{"compound": "trigonal CrWCN", "space_group": "P3m1, #156", "system": "(11-20)-oriented surface, 5.6 Å film", "method": "optB86b-vdW", "remark": "doubtful: it includes the strain energy of another functional's geometry", "γ_surf [J m⁻²]": 3.48}
{"compound": "cubic MgIr2In intermetallic", "space_group": "Fm-3m, #225", "system": "(110)-oriented surface, 11.1 Å film", "method": "HISS", "remark": "doubtful: it includes the strain energy of another functional's geometry", "γ_surf [J m⁻²]": 2.01}
{"compound": "Au6Ag2Ge", "space_group": "Cmmm", "system": "(010) surface, 14.1 Å film", "method": "DFT (r2SCAN)", "γ_surf [J m⁻²]": 0.98}
{"compound": "tetragonal TiRu5Si4 (titanium ruthenium silicide)", "space_group": "P4/mmm, #123", "system": "(101)-oriented surface, 11.5 Å film", "method": "DFT-LDA", "remark": "doubtful: it includes the strain energy of another functional's geometry", "γ_surf [J m⁻²]": 3.14}